First-principles data

formula & space group & case & functional & result & lab value \\
\hline
calcium titanium trioxide (CaTiO3) & R3c, No. 161 & - & DFT-r2SCAN & largest coupling of a longitudinal thickness vibration 31.1 %; largest longitudinal piezoelectric strain coefficient 40.4 pC/N; largest longitudinal piezoelectric stress coefficient 5.97 C/m²; largest transverse coefficient e31,f of a clamped film 4.25 C/m²; largest longitudinal piezoelectric voltage coefficient 59.1 mV m/N; largest harvesting figure e31,f²/ε 24.4 GPa & - \\
KTlO & C2/m & - & r2SCAN, averaged at 300 K & mean hole mass 1.64 mₑ & - \\
Sr4As2O & I4/mmm, No. 139 & - & a calculation of effective masses (r2SCAN on HSE06's structure, without spin-orbit coupling) & hole mass in the lightest direction 0.80 mₑ; hole mass in the heaviest direction 1.62 mₑ; holes' distance to the next band at their edge 0.00 eV; electrons' least distance to the next band, among the states near their edge 0.60 eV; holes' least distance to the next band, among the states near their edge 0.00 eV; mean mass of the heavier carrier in r2SCAN 0.97 mₑ & - \\
half-Heusler PbAuLa & - & - & DFT-r2SCAN & formation energy -0.9 eV/atom & - \\
SbTe2 & P-3m1, No. 164 & - & r2SCAN+rVV10 & mean absorption of a small sphere in water from 700 to 1350 nm 9.1 μm² per μm³; mean absorption of a small sphere in water from 400 to 700 nm 7.1 μm² per μm³ & - \\
spinel cadmium aluminum selenide & - & - & at 0 K, the Pockels tensor & largest clamped Pockels coefficient r 0.00 pm/V; largest clamped n³r over the permittivity along the field 0.00 pm/V; clamped n³r in the best direction 0.0 pm/V & - \\
TiB2O5 & Pnna, No. 52 & - & r2SCAN+rVV10 & magnetic moment 0.0 μB/atom & - \\
ScO(OH)·H2O & P2_1, No. 4 & element: O & DFT-r2SCAN & mean screening shift of O 1s 2.68 eV & - \\
HgYRbS3 & P2_1/m, No. 11 & - & DFT-r2SCAN & electronic permittivity 4.57 & - \\
YIrC & Pmmm & - & r2SCAN+rVV10 & magnetic moment 0.0 μB/atom & - \\
Zr3ScN4 & Pm-3m, No. 221 & - & DFT-PBEsol & phonon-limited resistivity at 300 K along the best direction 10.49 μΩ cm; ratio of the highest to the lowest resistivity by direction 1.00; resistivity at 300 K of a square wire 8 nm wide 17.8 μΩ cm & - \\
Hf2ON2 & Immm, No. 71 & - & DFT-r2SCAN & density 9.82 g/cm³; energy above competing phases 127 meV/atom; cohesive energy 7.37 eV/atom & - \\
Ga6S7 & P-3m1 & gap: own, wavelength: 1550, thickness: 500 & DFT-r2SCAN & theoretical height of the onset of absorption above the band gap 1.35 eV; theoretical Kane energy of the transition across the least direct gap 0.13 eV; refractive index at 1550 nm 2.56; birefringence at 1550 nm 0.005 & - \\
NiAs-type ScTe & P63/mmc & - & DFT-r2SCAN & density 5.58 g/cm³; energy above competing phases -12 meV/atom; cohesive energy 4.49 eV/atom; states at Fermi level 0.69 per eV per atom & density 5.65 g/cm³ (hexagonal, 298 K) \\
Pb3O2(CO3) & Pnma & - & r2SCAN+rVV10 & theoretical band gap 2.7 eV & - \\
K2LiNbO4 & Pca21 & - & DFT-r2SCAN & magnetic moment 0.0 μB/atom & - \\
Cu2TlI3 & Cmcm, No. 63 & - & r2SCAN+rVV10, averaged at 300 K & mean hole mass 0.80 mₑ & - \\
NaAgTe & P4/nmm & - & r2SCAN+rVV10, quasi-harmonic to first order & mean linear thermal expansion at 300 K by r2SCAN 32.3 10⁻⁶/K; mean Grüneisen parameter at 300 K by r2SCAN with dispersion forces 2.02; thermal pressure coefficient at 300 K by r2SCAN 3.25 MPa/K & - \\
Rb2PbF6 & P-3m1 & - & DFT-HSE06 & theoretical band gap 5.7 eV & - \\
Pb2CdF6 & Immm & - & DFT-r2SCAN & electronic permittivity 3.07; lowest optical vibration at Γ 58 cm⁻¹; highest vibration at Γ, with the longitudinal shift 365 cm⁻¹; mean frequency of the polar vibrations 128 cm⁻¹ & - \\
KY2CuO4 & P-3m1 & - & DFT-HSE06 & theoretical least direct gap 4.21 eV & - \\
elpasolite AlLiNa2H6 & - & - & DFT-r2SCAN & density 1.47 g/cm³; energy above competing phases -10 meV/atom; cohesive energy 2.44 eV/atom & density 1.405 g/cm³ \\
zinc(II) selenocyanate (Zn(SeCN)2) & Fdd2, No. 43 & - & DFT-r2SCAN & volume 30 Å³/atom & - \\
barium metasilicate (BaSiO3) & Pnma, No. 62 & - & r2SCAN+rVV10 & density 4.89 g/cm³; energy above competing phases 75 meV/atom; cohesive energy 6.32 eV/atom & BaSiO3 (orthorhombic, P212121): density 4.399 g/cm³ (298 K) \\